Computed values

* trigonal InSiO<sub>3</sub> (#162): GGA-PBEsol volume 13.6 Å³ per atom